DFT results

- O4 Sr2 Zr1 (Pbam): r²SCAN fixed-lattice el-ph contribution to dE_g/dT at room temperature -0.68 meV/K, fixed-lattice el-ph contribution to ΔE$_{g}$(ZPR) -491 meV, explicit electron-phonon contribution to the E$_{g}$ shift at room temperature (zero-point plus thermal) -589 meV
- Al1 K2 Li1 P2 (Ibam), free holes: r2SCAN + spin-orbit coupling thermopower S with 1e+18 carriers/cm³ at 600 K 682 μV/K, thermopower S with 1e+19 carriers/cm³ at 600 K 484 μV/K, thermopower S with 1e+20 carriers/cm³ at 600 K 286 μV/K, thermopower S with 1e+21 carriers/cm³ at 600 K 106 μV/K